First-principles data

[DFT (PBE)] WMo6 in C2/m: min. internuclear distance = 2.737 Å
[DFT (PBE)] Sc3In2GaN6 in C2/m: min. internuclear distance = 2.162 Å
[DFT (PBEsol)] Pt2NiTe3 in C2/m, (100) surface, 8.3 Å film (remark: doubtful): min. internuclear distance = 2.416 Å
[DFT (PBEsol)] Ga3As2Sb in C2: min. internuclear distance = 2.450 Å